Within DFT-PBEsol, orthorhombic Ag2GeTe3(1 0 0) (Imm2) (8.9 Å slab) is found to have a density of states within about 0.2 eV of the Fermi level of 0.120 states/eV per atom.

rhombohedral BaNiGa2 intermetallic (R-3m) was studied in r²SCAN-L, where its calculated band gap equals 0.00 eV.

Within EV93, tetragonal NbRh intermetallic (P4/mmm) is found to have a density of states within about 0.4 eV of the Fermi level of 0.888 states/eV per atom.

Within PET-OMat-S (machine-learned potential), tetragonal Ba2HfS2Se2 (I4/mmm) is found to have a volume of 29.3 Å³/atom.

Within DFT-PBEsol, Te substituting for Se (site 4 of 5) in a sheet of Ga6Se5S (1 in 15) (remark: doubtful) is found to have an ionization energy of 5.90 eV.

Within MACE-MPA-0 (machine-learned potential), monoclinic NaZn2InS4 (sodium zinc indium sulfide) (Cm) is found to have a volume of 23.4 Å³/atom.

Within DFT-HSE06, a neutral K vacancy (6-fold site) in K2AuAsS4 (P21/m) (32-atom cell, from the pure elements) (remark: doubtful: it includes the strain energy of another functional's geometry) is found to have a formation energy of 3.99 eV.

Within DFT-PBEsol, a (10-10) slab of hexagonal Hf2AlB6 (hafnium aluminum boride) (P6/mmm) (13.9 Å slab) is found to have a calculated band gap of 0.00 eV.